compound	space group	functional	remark	E_mix (ref. HfTiZnN and HfSnZnN, both Cmcm) [meV/atom]
Hf2TiSnZn2N2	Amm2	optB86b-vdW	doubtful: it includes the strain energy of another functional's geometry	253.9